Calculated properties

Calculations on trigonal W₅V₂C₂N₅ (P3m1) with DFT-PBEsol yield an average DOS within approximately ±0.4 eV of the Fermi level of 0.321 states/eV per atom.
Calculations on monoclinic TiZnNa₂SSe₃ (Cm) with hybrid DFT (HSE06) yield a unit-cell parameter a of 7.528 Å, a b-axis lattice constant of 7.983 Å, a c-axis length of 6.791 Å, a theoretical density of 3.632 g/cc, an avg. NN distance rNN of 2.496 Å and a mean interatomic distance between titanium and its 4 nearest neighbouring atoms of 2.353 Å.
Calculations on monoclinic Zn₃Mg₃S₅Se (Cm) with DFT (r2SCAN) yield a volume of 22 Å³ per atom.
With hybrid DFT (HSE06), we obtain for tetragonal Ni₄TiP₂ (001) (P4₂/mnm) (3.5 Å film) an average DOS within approximately ±0.2 eV of the Fermi level of 0.654 states/eV per atom.
With PET-OMAD-S (machine-learned potential), we obtain for Al-site Mg (next to 8 Al and 2 Ga) in orthorhombic ordered Al₀.₅Ga₀.₅ (Amm2) (1 in 15) a substitution energy E_sub of 0.0 eV.
With DFT (LDA), we obtain for a thin (010)-oriented layer of AuPdCa₂ (about 9 Å thick (on the ordered crystal's own axes), with Zn for the outermost Au) a work function of 2.6 eV.
With r2SCAN+D3(BJ), we obtain for Nb-site W in tetragonal Ru₃NbSi₂ (P4/mmm) (1 in 4) a substitution energy E_sub of 0.6 eV.
With hybrid DFT (HSE06), we obtain for a neutral Y-on-Ga antisite in hexagonal Ga₂Pd₄YCa (P6̄m2) (32-atom cell, from the pure elements) (remark: doubtful: it includes the strain energy of another functional's geometry) an E_f of 0.7 eV.
With hybrid DFT (HSE06), we obtain for a neutral Ti vacancy (site 2 of 2) in Ti4GeC2P (P-6m2) (32-atom cell) an average DOS within approximately ±0.4 eV of the Fermi level of 0.338 states/eV per atom.
With PET-OMat-S (machine-learned potential), we obtain for tetragonal TiZrGe (001) (I4/mmm) (22.3 Å film) a surface formation energy of 1.4 J/m^2.
With r2SCAN+rVV10, we obtain for the (110) surface of RuNi4 (I4/m) (7.9 Å film) an average DOS within approximately ±0.2 eV of the Fermi level of 1.611 states/eV per atom.
Calculations on tetragonal Ag₂Pd (001) (I4/mmm) (17.8 Å film) with WC (remark: doubtful) yield a work function of 4.3 eV.
With DFT (r2SCAN), we obtain for HfU3N4 (Pm-3m) (remark: doubtful) a shear modulus (VRH average) of 59.18 GPa, a VRH Young's modulus of 162.9 GPa, a highest zone-center phonon frequency of the computed cell of 431.1 1/cm, an enthalpy of mixing ΔH_mix from the Fm3̄m end members UN and HfN of 40.69 meV atom⁻¹, a ν (Hill average) of 0.377 and an aggregate compressional wave velocity VP of 4.563 km/s.
With DFT (LDA), we obtain for the neutral As vacancy in monoclinic ordered AlP₀.₆As₀.₄ (C2) (30-atom cell) (remark: doubtful: the moment doesn't fit the electron count, so bands are partly filled on this k-mesh) a total spin magnetic moment of the cell of 0.871 μB and a maximum site-projected spin moment of 0.186 μB.
With hybrid DFT (HSE06), we obtain for the (11-20) surface of YAgAl (P-6m2) (4.6 Å film) (remark: doubtful: it includes the strain energy of another functional's geometry) a surface formation energy of 1.3 J/m^2.
With evGW0@r2SCAN, we obtain for rhombohedral CsSbCl₆ (R3̄) (remark: doubtful) a computed max. energy gap near EF of 5.193 eV.
Calculations on orthorhombic Al₄CuNi₄Pt (010) (Amm2) (5.7 Å film) with DFT (r2SCAN) yield a surface formation energy of 2.0 J/m^2.
With HSE06+BSE, we obtain for cubic ordered Sc₀.₇₅Al₀.₂₅N (P4̄3m) a refractive index at 589 nm including excitonic effects of 2.568.
With hybrid DFT (HSE06), we obtain for monoclinic Zr₈CN₂ (010) (C2/m) (3.8 Å film) (remark: doubtful: it includes the strain energy of another functional's geometry) a surface formation energy of 2.0 J/m^2.
With HISS, we obtain for tetragonal Pd₅Ti₃ (P4/mmm) a computed E_gap of 0.0 eV.
Calculations on the neutral Ga vacancy (9-fold site) in tetragonal Ga₅Co (I4/mcm) (24-atom cell, Co-rich) with hybrid DFT (HSE06) (remark: doubtful: it includes the strain energy of another functional's geometry) yield an E_f of 0.5 eV.
With DFT (r2SCAN), we obtain for a neutral Pb-on-Sn antisite (next to 6 Se) in monoclinic Sn₂Pb₃Se₄Te (Cm) (30-atom cell, from the pure elements) an E_f of -0.6 eV.
Calculations on tetragonal Sr₂Sb₂Te (100) (I4/mmm) (8.6 Å film) with v2-sregTM yield a CBM depth below vacuum of 3.9 eV.
With hybrid DFT (HSE06), we obtain for monoclinic ordered Sr₀.₅Ca₀.₅Si₀.₂₅Ge₀.₇₅N (Pm) (remark: doubtful: it includes the strain energy of another functional's geometry) an enthalpy of mixing ΔH_mix from the P21/m end members SrCaGe₂N₂ and SrCaSi₂N₂ of 8.146 meV atom⁻¹.